Computed values

CH$_{3}$-precovered (3.5 nm⁻²), Si-terminated NiSi$_{2}$(111) with adsorbed SiCl$_{4}$, supercell area of 1.15 nm²
functional: r²SCAN+rVV10//rev-vdW-DF2
remark: the same calculation in rev-vdW-DF2 missed its lab check on clean surfaces
adsorption energy E$_{ads}$ (negative = bound): -0.43 eV
adsorption energy relative to that on the clean surface (positive = destabilized): -0.01 eV

NO adsorbed on Ru(0001) precovered with 2,3-dimethylbutadiene at 1.3 molecules per nm², 1.59 nm² cell, dmbd: 2,3-dimethylbutadiene
functional: r²SCAN+rVV10//rev-vdW-DF2
remark: the same calculation in rev-vdW-DF2 missed its lab check on clean surfaces
adsorption energy E$_{ads}$ (negative = bound): -3.03 eV

Al(CH$_{3}$)$_{3}$* on Cl-precovered Mo(110), 8.0 Cl nm⁻², supercell area of 1.12 nm²
functional: r²SCAN+rVV10//rev-vdW-DF2
remark: the same calculation in rev-vdW-DF2 missed its lab check on clean surfaces
adsorption energy E$_{ads}$ (negative = bound): -0.55 eV

O-precovered (2.4 atoms/nm²) Si termination of tetragonal WSi$_{2}$(112) with one Cl adatom added, supercell area of 1.24 nm²
functional: rev-vdW-DF2
remark: this method missed its lab check on clean surfaces; the surface itself rearranges; the layer has a lower arrangement that the search missed
adsorption energy E$_{ads}$ (negative = bound): -3.88 eV
adsorption energy relative to that on the clean surface (positive = destabilized): -0.07 eV

Rh(CH$_{2}$CHCH$_{2}$)(CO)$_{2}$(ads) on (Al,Rh)-terminated RhAl(110) with C$_{2}$H$_{5}$(ads) already present at 4.0 nm⁻², supercell area of 1.01 nm²
functional: RPBE//rev-vdW-DF2
remark: the same calculation in rev-vdW-DF2 missed its lab check on clean surfaces; the layer rearranges into a higher form than its reference, and a lower one may exist
adsorption energy E$_{ads}$ (negative = bound): 0.19 eV
adsorption energy relative to that on the clean surface (positive = destabilized): 1.66 eV

Ru(acac)3* on Al/Ru-terminated RuAl(110), acac: acetylacetonate
functional: optB88-vdW//rev-vdW-DF2
remark: the same calculation in rev-vdW-DF2 missed its lab check
adsorption energy E$_{ads}$ (negative = bound): -4.01 eV
formation energy referenced to solid Ru and gas-phase CH$_{4}$, H$_{2}$O and H$_{2}$: 12.40 eV

AlI$_{3}$ on hfac-precovered (2.2 nm⁻²) Al-terminated θ-CuAl$_{2}$(001), 1.83 nm² cell, hfac: hexafluoroacetylacetonate
functional: optB88-vdW//rev-vdW-DF2
remark: the same calculation in rev-vdW-DF2 missed its lab check on clean surfaces; the surface itself rearranges; the layer rearranges into a higher form than its reference, and a lower one may exist; an adsorbed state may be short-lived; the layer has a lower arrangement that the search missed; the search may have missed a lower arrangement of the layer
adsorption energy E$_{ads}$ (negative = bound): -1.08 eV

atomic N adsorbed on GaAs(100)-(2×2), ending in As dimers with one H each, coverage 0.78 per nm²
functional: rev-vdW-DF2//r²SCAN+rVV10
remark: not checked against measurements; at best metastable, as a reacted form is lower in r2SCAN+rVV10; a bond of the surface opens
adsorption energy (negative if bound): -4.06 eV
E$_{ad}$ referenced to 0.5 N$_{2}$: 1.09 eV